LDA run on ZrOs2Sn (Fm-3m) finished: K_0 = 247 GPa
PBEsol+SOC run on intermetallic Mn2Fe3Ni5 (P4/mmm, tetragonal) finished: magnetic moment per atom = 1.29 μB/atom